Li3ReO4 (P2/c)
functional: DFT (r2SCAN)
conduction-band effective mass: 2.20 m_0

ScInO3 (Pnma)
functional: DFT (r2SCAN)
conduction-band effective mass: 0.45 m_0

CsCdIrBr6 (P312)
functional: r2SCAN+rVV10
conduction-band effective mass: 4.60 m_0

SrNiN3 (C2/m)
functional: DFT (r2SCAN)
conduction-band effective mass: 4.40 m_0

RaLa2Cr2O7 (I4/mmm)
functional: r2SCAN+U
conduction-band effective mass: 1.00 m_0

SrSn4Te5 (Immm)
functional: r2SCAN+rVV10
conduction-band effective mass: 0.14 m_0

Rb2KHgF5 (Immm)
functional: DFT (r2SCAN)
conduction-band effective mass: 0.69 m_0

Y6ReO12 (R-3)
functional: DFT (r2SCAN)
conduction-band effective mass: 5.70 m_0

CeCrS3 (Pnma)
functional: DFT (r2SCAN)
conduction-band effective mass: 0.59 m_0

AuCrS2 (R3m)
functional: DFT (r2SCAN)
conduction-band effective mass: 0.70 m_0

KLaSe2 (P63/mmc)
functional: r2SCAN+rVV10
conduction-band effective mass: 0.70 m_0

Rb2LaBiTe4 (P2/m)
functional: r2SCAN+rVV10
conduction-band effective mass: 0.30 m_0

Cs2LaNdSe4 (P2/m)
functional: r2SCAN+rVV10
conduction-band effective mass: 0.56 m_0

Ba4GeBr4 (C2/m)
functional: r2SCAN+rVV10
conduction-band effective mass: 0.57 m_0

Ca3Fe2Ge3O12 (Ia-3d)
functional: r2SCAN+U
conduction-band effective mass: 7.40 m_0

C12H16O3S (P2_1)
functional: r2SCAN+rVV10
conduction-band effective mass: 5.30 m_0

C8H12O5 (P-1)
functional: r2SCAN+rVV10
conduction-band effective mass: 7.70 m_0

Rb2NbO3F (I4mm)
functional: DFT (r2SCAN)
conduction-band effective mass: 0.48 m_0

TlAcNb2O7 (P4/mmm)
functional: DFT (r2SCAN)
conduction-band effective mass: 0.58 m_0

Na2Ag2HgCl6 (C2/m)
functional: r2SCAN+rVV10
conduction-band effective mass: 0.54 m_0

2H-BaMnO3 (P6_3/mmc)
functional: r2SCAN+U
conduction-band effective mass: 1.70 m_0

Na3LiZnFeO6 (C2)
functional: r2SCAN+U
conduction-band effective mass: 28.00 m_0

Rb2LiCu3F12 (R-3m)
functional: DFT (r2SCAN)
conduction-band effective mass: 16.00 m_0

ZnCoPu2O8 (Cmmm)
functional: r2SCAN+U
conduction-band effective mass: 3.50 m_0